First-principles data

Sr2HfO4 (space group Pbam), -1.5% biaxial strain in the (001) plane by HSE06 → longest center-to-vertex distance in the O coordination polyhedron 2.165 angstrom, strain perpendicular to the (001) plane 0.828 %